{"compound": "monoclinic BaAu(SeO3)2", "space_group": "C2/c, No. 15", "method": "r2SCAN", "distance between the nearest selenium and oxygen atoms [Å]": 1.67, "distance between the nearest gold and oxygen atoms [Å]": 2.13, "distance between the nearest barium and oxygen atoms [Å]": 2.75}
{"compound": "Th(SeO3)2", "space_group": "Pna21", "method": "r2SCAN", "distance between the nearest selenium and oxygen atoms [Å]": 1.68, "distance between the nearest thorium and oxygen atoms [Å]": 2.32}
{"compound": "triclinic C22H22N4NiO4", "space_group": "P-1, No. 2", "method": "r²SCAN+rVV10", "distance between the nearest hydrogen and carbon atoms [Å]": 1.08, "distance between the nearest nitrogen and carbon atoms [Å]": 1.16, "distance between the nearest carbon and oxygen atoms [Å]": 1.27, "C–C nearest-neighbor distance [Å]": 1.38, "distance between the nearest nickel and oxygen atoms [Å]": 2.01}
{"compound": "Tb2FeGa8", "space_group": "P4/mmm", "method": "r2SCAN", "distance between the nearest iron and gallium atoms [Å]": 2.48, "Ga–Ga nearest-neighbor distance [Å]": 2.60, "distance between the nearest terbium and gallium atoms [Å]": 2.98}
{"compound": "monoclinic MgPd2Zn2", "space_group": "C2/m, No. 12", "method": "r2SCAN", "distance between the nearest palladium and zinc atoms [Å]": 2.61, "distance between the nearest magnesium and palladium atoms [Å]": 2.63}
{"compound": "triclinic C8H16N6O6S2", "space_group": "P-1, No. 2", "method": "r²SCAN+rVV10", "distance between the nearest hydrogen and nitrogen atoms [Å]": 1.01, "distance between the nearest carbon and hydrogen atoms [Å]": 1.08, "distance between the nearest carbon and nitrogen atoms [Å]": 1.33, "C–C nearest-neighbor distance [Å]": 1.39, "distance between the nearest oxygen and sulfur atoms [Å]": 1.46}
{"compound": "monoclinic Rb3NbF7", "space_group": "Cm, No. 8", "method": "r2SCAN", "distance between the nearest niobium and fluorine atoms [Å]": 2.03, "distance between the nearest rubidium and fluorine atoms [Å]": 2.72}
{"compound": "Ca4PdPt", "space_group": "P4/mmm", "method": "r2SCAN", "distance between the nearest calcium and platinum atoms [Å]": 3.01, "distance between the nearest calcium and palladium atoms [Å]": 3.04}
{"compound": "monoclinic Rb2MnFeBr6", "space_group": "C2/m, No. 12", "method": "r²SCAN+U+rVV10", "distance between the nearest iron and bromine atoms [Å]": 2.57, "distance between the nearest manganese and bromine atoms [Å]": 2.64, "distance between the nearest rubidium and bromine atoms [Å]": 3.46}
{"compound": "Ba3Sr6Mg", "space_group": "P21/m", "method": "r2SCAN", "distance between the nearest strontium and magnesium atoms [Å]": 3.51, "distance between the nearest barium and magnesium atoms [Å]": 4.16, "Sr–Sr nearest-neighbor distance [Å]": 4.21, "distance between the nearest barium and strontium atoms [Å]": 4.23}
{"compound": "La3Cu3Al8", "space_group": "Immm", "method": "r2SCAN", "distance between the nearest copper and aluminum atoms [Å]": 2.47, "distance between the nearest lanthanum and aluminum atoms [Å]": 3.21}
{"compound": "tetragonal Ti3Zn2", "space_group": "I4/mmm, No. 139", "method": "r2SCAN", "distance between the nearest titanium and zinc atoms [Å]": 2.77}